Calculated properties

amorphous InGaZnO₄ (a-InGaZnO₄), O atom (of a hydroxyl; neighbours In at 2.18 Å (which has 5 O), In at 2.23 Å (6 O), In at 2.52 Å (6 O); H at 0.970 Å; 0.97 Å from the defect) at interstitial H (charge +1; as a hydroxyl; nearest metals In at 2.6 Å, In at 2.6 Å, In at 2.8 Å, Ga at 3.3 Å and In at 3.3 Å) | r²SCAN with half a core hole (remark: such values missed their lab check; a learned potential made the glass) | O K-edge XAS onset shift vs. the same atom in the defect-free structure 2.64 eV | O K-edge absorption centroid shift relative to the same atom without the defect 1.47 eV